When Sn2As2Se5 (P-3m1) (P-3m1 order with 0% unlike pairs) is calculated with DFT-PBEsol (remark: doubtful: it includes the strain energy of another functional's geometry), the energy difference ΔE with respect to the P-3m1 arrangement having 29% dissimilar-atom pairs is 34.72 meV atom⁻¹.

When Ge2Bi2S5 (#156) (P3m1 order with 43% unlike pairs) is calculated with rev-vdW-DF2, the energy difference ΔE with respect to the P-3m1 arrangement having 29% dissimilar-atom pairs is 18.93 meV atom⁻¹.